Simulation summary

Calculations on a free-standing (001) film of 6 cation layers cut from polar orthorhombic (Pca21) Hf0.5Zr0.5O2 (polar axis c, Hf and Zr in alternate planes, in-plane lattice relaxed, with areas as cut, with 1 × (OH⁻ added on the positive face and H⁺ added on the negative face) per 26 Å² cell) with PBEsol on r2SCAN+rVV10 geometries (remark: not checked against measurements; rough, as the bare film leaves this phase) yield a formation energy per pair of surface charges from the clean film and H₂O (negative when energetically favoured) of 0.742 eV. With r2SCAN on r2SCAN+rVV10 geometries, we obtain for a free-standing (011) film of 6 cation layers cut from polar orthorhombic (Pca21) ZrO2 (polar axis c, with 3 H2O taken up on each face and 1 × (H⁺ taken off on the positive face and H⁺ added on the negative face) per 38 Å² cell) (remark: not checked against measurements; rough, as the bare film leaves this phase) an energy change per cell on H₂O uptake, relative to the bare film (negative if favourable) of -6.521 eV. With LDA on r2SCAN+rVV10 geometries, we obtain for a freestanding (101)-oriented HfO₂ thin film 8 cation layers thick, cut from the ferroelectric orthorhombic Pca2_1 phase (polar axis ∥ c, double-sided H₂O adsorption at 5 per 36 Å² per face) (remark: the same calculation in r2SCAN+rVV10 missed its lab check; includes the effect of the field from its faces' net charge; it may have no barrier to the lower form; only metastable) a [E(slab + n H₂O) − E(bare slab) − n E(H₂O)]/n of -1.555 eV.